DFT results

N on O's site in amorphous InGaZnO4, at an O site originally bonded to Ga at 1.83 Å, In at 2.11 Å, In at 2.18 Å, In at 2.27 Å | DD-PBE0 (remark: a learned potential made the glass; not checked against measurements, and a related check on crystals missed; a single hole may be bound too weakly; one site in one model) | effective correlation energy U_eff -0.59 eV
a Si vacancy near the interface of SiO2 on the polar faces of 4H-SiC, 0.7 Å into the 4H-SiC from interface 1, the Si face, (0001), of 4H-SiC against SiO2, at a site bonded to 3 C + 1 O | TASK (remark: one site in one model; the defect moves or rebonds away from this site; includes a wider rearrangement of the stack; the same calculation in HSE06 missed its lab check) | disproportionation energy U_eff for 2 D^q → D^(q+1) + D^(q−1), q = +1 1.45 eV
Si DB with three O nearest neighbours near the Si(001)/SiO2 interface (model #4), 3.8 Å from interface 1 on the amorphous SiO2 side | HISS (remark: one site in one model; the same calculation in HSE06 missed its lab check) | disproportionation energy U_eff for 2 D^q → D^(q+1) + D^(q−1), q = 0 1.08 eV
self-trapped holes (a peroxide at charge +2) in amorphous Ga2O3, on atoms within a few Å of an O site at the top of the valence band, originally bonded to Ga at 1.80 Å, Ga at 1.87 Å, Ga at 2.13 Å | HSE06 (relaxed in HSE06) (remark: a learned potential made the glass; not checked against measurements, and a related check on crystals missed; one site in one model) | effective correlation energy U_eff -0.87 eV